First-principles data

| formula | symmetry | case | theory | remark | result |
|---|---|---|---|---|---|
| ZrSiO4 | I41/amd | vacancy of Si, net spin 1 μB at charge -1 and 0 μB at charge -2, in a metastable form at charge -2 | HSE06 | one charge is never the lowest (negative U); one vibration describes it poorly; such values missed their lab check | Huang–Rhys factor on the q = -1 potential energy surface, starting from the q = -2 structure 84; effective phonon frequency ħΩ for charge state -1 in the -1/-2 configuration coordinate diagram 23 meV; Huang–Rhys factor on the q = -2 potential energy surface, starting from the q = -1 structure 52; effective phonon frequency ħΩ for charge state -2 in the -1/-2 configuration coordinate diagram 29 meV; emission bandwidth at 0 K for electron capture by a center of charge -1 0.48 eV; 0 K emission peak width (FWHM) for capture of a VBM hole by the -2 charge state 0.53 eV |
| a-InGaO (In:Ga = 2:1) | - | O atom (bonded to 2 In and 1 Ga; 3.16 Å from the defect) at interstitial H (charge +1; as a hydroxyl; nearest metals In at 2.5 Å, In at 2.6 Å, In at 2.8 Å, Ga at 2.9 Å and In at 3.0 Å) | LAK on r2SCAN geometries | such values missed their lab check; a learned potential made the glass; includes a lasting rearrangement of the glass | C_Q (e²qQ/h) of ¹⁷O 2.91 MHz |
| α-quartz SiO2(10-10) with 7.6 vicinal silanols per nm² | - | ordered monolayer of the silanetriol C10H7F17O3Si (O-H* + R-Si(OH)3 → O-Si(OH)2R* + H2O, R = 1H,1H,2H,2H-perfluorodecyl) | optB88-vdW on rev-vdW-DF2 geometries | this kind of calculation missed its lab check; the silanes aren't cross-linked | grafting density that minimizes the energy per molecule (candidates 2.55 and 3.82) 3.82 molecules/nm² |
| reaction ScCp2Cl* + Si* → ScCp2* + SiCl* on Sc/Si-terminated ScSi(010) (axes c < a < b) | - | - | r2SCAN+rVV10//rev-vdW-DF2 | the same calculation in rev-vdW-DF2 missed its lab check; no saddle, and the path may rise further | E_a along the proposed path (from separately adsorbed reactants) 2.76 eV |
| a free-standing (100) film of 6 cation layers cut from non-polar orthorhombic (Pbcn) Hf0.5Zr0.5O2 | - | indexed on a 4.9 × 5.7 × 5.2 Å cell, Hf and Zr in alternate planes, at -3% biaxial strain, bare | one-shot HSE06 on r2SCAN+rVV10 orbitals and geometries | not checked against measurements; it may have no barrier to the lower form; only metastable; the k-mesh can miss a band edge | ionisation energy on the higher-vacuum-level side 7.95 eV; ionization energy (IE) on the side with the lower vacuum energy 7.69 eV; EA (higher-vacuum-level surface) 3.08 eV; E_EA on the low-vacuum-level side of the slab 2.82 eV |
| monoclinic HfO2 | - | Al–Al complex (Al_Hf–Al_Hf), net spin 1 μB at charge -1 and 0 μB at charge -2, in a metastable form at charge -2 | DD-r2SCAN | one charge is never the lowest (negative U); one vibration describes it poorly; the carrier changes its orbital on the way; such barriers missed their lab check, and real ones can be far lower | activation barrier for capture of an electron at charge -1, Marcus model 1.47 eV |
| Co(CH2CHCH2)(CO)3 + O → Co(CH2CHCH2)(CO)2 + CO2 reaction with all species adsorbed on Co(0001) | - | - | rev-vdW-DF2 | this method puts whole depositions too far uphill; a ligand is bound by another atom than usual | reaction energy with each species adsorbed separately 0.68 eV |
| NH3(ads) on CH2CHCH2-precovered Ir(111) with a CH2CHCH2 areal density of 2.9 × 10^14 cm⁻² | - | 1.03 nm² cell | optB88-vdW//rev-vdW-DF2 | the same calculation in rev-vdW-DF2 missed its lab check on clean surfaces | chemisorption or physisorption energy (negative if bound) -0.70 eV; E_ads − E_ads(clean surface), positive if weaker 0.57 eV |
| θ-Al2O3 | C2/m, #12 | N–H complex (N_O–H_i), charge -1, spin 1/2, on the O site with 3 Al at a mean 1.83 Å, about Cs symmetry, nucleus: Al with 6 O at 1.82 to 2.01 Å, 4.1 Å from the atom with the most spin, mean of 2 alike | r2SCAN on HSE06 geometries | this charge is never the stable one | aluminum-27 nuclear quadrupole coupling eQV_zz/h -3.85 MHz; Voronoi spin population of the atom 0.007 electrons |
| amorphous In-Ga oxide (In:Ga = 1:5) | - | Ga atom (with a share of the trapped electrons; neighbours O at 1.87, 1.91 and 1.96 Å; nearest metal Ga at 2.66 Å; 1.73 Å from the defect) at an O vacancy (charge 0; the missing O was bonded to 1 In and 2 Ga; nearest metals Ga at 1.5 Å, Ga at 1.7 Å, In at 2.2 Å, Ga at 3.5 Å and Ga at 3.6 Å) | HSE06 on r2SCAN geometries | such values missed their lab check; a learned potential made the glass | C_Q(⁷¹Ga) 20.7 MHz; η (EFG) 0.44 |
| the aqueous cleavage of the Si-O bond of Si(OSiH3)F2-OSiH3 (a cluster model of SiO2) by HF2⁻ | - | 1 further explicit water, etchant at 1 mol/L, a second alternative to the lowest path found, associative path | ωB97M-V/SMD//B3LYP-D4 | this method missed its lab check; with so few waters the barrier may be far off | overall free-energy barrier ΔG‡ (25 °C, largest climb from the reactants or any earlier minimum) 41.2 kJ mol⁻¹ |
| single Rh adatom at an A step (with a square microfacet) of Au(111) | - | - | transition-state theory on PBEsol with r2SCAN+rVV10's prefactor | the same calculation in r2SCAN+rVV10 missed its lab check on barriers; the adatom is metastable, as it's lower once it enters or rearranges the surface | k_edge per path for hopping along the step foot (T = 25 °C) 0.035 s⁻¹; k_edge per path for hopping along the step foot (T = 100 °C) 23 s⁻¹; k_edge per path for hopping along the step foot (T = 250 °C) 38000 s⁻¹; k_edge per path for hopping along the step foot (T = 400 °C) 2.3e+06 s⁻¹ |
| Ti5Si3 | P63/mcm, #193 | diffusion of interstitial Sb | r2SCAN | - | μ(Sb) in the lowest-energy state 0 Bohr magnetons; defect relaxation volume in the ground state 21.5 Å^3; shortest Sb-Ti distance in the lowest-energy state 2.69 Å; shortest Sb-Si distance in the lowest-energy state 3.04 Å |
| TiN(111) with a complete O monolayer at the would-be N positions and 1/3 ML of H bound to O | - | Hf atom (in C11H24HfN3, which has no bond to the surface; bonded to 3 N and 5 C) of reacted HfCp(NMe2)3 (turned into C11H24HfN3 (with H from the slab, with no bond to the surface)), coverage 0.62 per nm² | PBEsol ΔSCF on r2SCAN+rVV10 geometries | its lab check passed, but had no case like this; an idealized termination; its calibration, in a metal, may not carry over; other products may be lower; a charge-transfer final state, so the main line may lie higher; less sure for a transition metal in a compound | Hf 4f7/2 binding energy (referenced to the Fermi level, calibrated to one measured line) 16.33 eV |
| regular Si-O bond near the interface of nitrided SiO2 on Si0.75Ge0.25(110) strained to Si | - | 0.0 Å into the amorphous SiO2 from interface 1, total charge 0, reaction: among the atoms of Si-O + H2, a step that breaks H-H and forms Si-H and O-H | r2SCAN | one path at one site in one model; not checked against measurements | E_IS − E(site⁰) − E(H2, gas) 0.48 eV; energy of the final state with respect to the neutral site plus free H2 1.73 eV |
| a-InGaO (In:Ga = 1:1) | - | O atom (bonded to 2 In and 1 Ga; 3.16 Å from the defect) at an O vacancy (charge +2; the missing O was bonded to 4 In; nearest metals In at 2.1 Å, In at 2.2 Å, In at 2.2 Å, In at 2.2 Å and Ga at 3.4 Å) | r2SCAN | not checked against measurements; a learned potential made the glass; without the cell's charged background, about 0.2 eV higher per unit of positive charge; with the core hole its sign may differ | initial-state O 1s core-level binding energy shift relative to the O average in the defect-free film 0.09 eV; initial-state O 1s core-level shift (CLS) from the same atom's binding energy in the pristine structure 0.21 eV |
| amorphous-phase In2O3 | - | In atom (bonded to 6 O at 2.10 to 2.28 Å) (the higher in coupling of 2 such), defect-free, quenched sample 7 | r2SCAN | such values missed their lab check, which had only other elements; a learned potential made the glass | QCC C_Q for In-115 -133 MHz; η (EFG) 0.73 |
| h-BN | - | Be–Be complex (Be_B–Be_B), at the measured lattice, charge 0, spin 1, about C1 symmetry, nucleus: B with 3 N at 1.42 to 1.44 Å, 1.42 Å from the atom with the most spin | PBEsol on HSE06 geometries | - | a_iso(¹¹B) -8.11 MHz; ¹¹B anisotropic hyperfine constant b (A∥ = a + 2b) 1.62 MHz; e²qQ/h for ¹¹B 3.58 MHz; Voronoi spin population of the atom 0.013 electrons |
| clean anatase (101) face of TiO2 | - | reaction N2H4 → NHNH2* + H* (dissociative adsorption), 1.16 nm² cell | transition-state theory on r2SCAN+rVV10 | this method missed its lab check on barriers; a higher saddle may lie on the way | base-10 logarithm of the forward reaction rate (s⁻¹ per vacant site) for the gaseous reactant at 1 Torr and 400 °C 4.1; base-10 logarithm of the forward reaction rate constant (s⁻¹) from the adsorbed complex at 100 °C -0.8; base-10 logarithm of the forward reaction rate constant (s⁻¹) from the adsorbed complex at 200 °C 1.9; base-10 logarithm of the forward reaction rate constant (s⁻¹) from the adsorbed complex at 300 °C 3.7; base-10 logarithm of the forward reaction rate constant (s⁻¹) from the adsorbed complex at 400 °C 4.9 |
| one V atom on a free-standing octahedral (1T) PtS2 monolayer missing one S atom from the upper face and a nearest S atom from the lower face | - | - | r2SCAN+rVV10 | this method missed its lab check; may not be converged; the empty opening is metastable | relative energy of the permeation transition state (reference: isolated atom) -4.41 eV; formation energy of the pass-through transition state, referenced to bulk V 0.50 eV |
| intermediate in the aqueous oxidation of the Si-Si bond of Si(SiH3)3-SiH3 (a cluster model of silicon) by peracetic acid with HF | - | 3 further explicit waters, etchant at 1 mol/L, its parts already together, multistep oxidation; at this point: with the bond whole | ωB97M-V/SMD//B3LYP-D4 | - | Si-Si WBO (bond to leaving group) 0.93; IAO-derived charge of the silicon center -0.20 e; IAO-derived partial atomic charge on the Si being displaced 0.53 e |
| a shorted capacitor of polar (Pca21) Hf0.5Zr0.5O2 (001) between Hf-ended HfN(111) electrodes | - | 8 cation planes thick, ordered alloy, rock-salt HfN strained to fit the film, abrupt single-domain model, polarization counted from cubic fluorite, polarized from bottom to top, with one O moved from the film's outermost layer into the electrode at the top interface, one per 79 Å², neutral cell | r2SCAN+rVV10 | this method missed its lab check; the electrode is strained by up to 5.3%; the film became distorted at an interface | O transfer energy from the film into the electrode 6.50 eV |
| NbN/Al0.86B0.14N/NbN stack in short circuit ((0001)-oriented wurtzite film, Nb-terminated (111) electrodes) | - | 8 cation planes thick, ordered alloy with zigzag chains of the rarer cation, rock-salt NbN strained to fit the film, single domain, at the interface that the polarization points away from | r2SCAN+rVV10 | not checked against measurements; an electrode reconstructed; an interface reacted | surface density of contacts between the film's N and the electrode's Nb 25.1 per nm²; minimum N(film)–Nb(electrode) interatomic distance d_min 2.18 Å; average N(film)–Nb(electrode) contact distance 2.44 Å; surface density of contacts between the film's Al and the electrode's Nb 19.7 per nm²; minimum Al(film)–Nb(electrode) interatomic distance d_min 2.72 Å; average Al(film)–Nb(electrode) contact distance 2.94 Å |
| reaction MoH2(EtCp)2* → MoH2(cyclo[C(CHCH3)CHCHCHCH])(EtCp)* + H* on Mo(110) precovered with 9.1 O per nm² | - | 1.75 nm² cell | RPBE//rev-vdW-DF2 | an adsorbate's ring lies on the surface, and has nearly left its metal | activation energy from the adsorbed reactant 0.65 eV |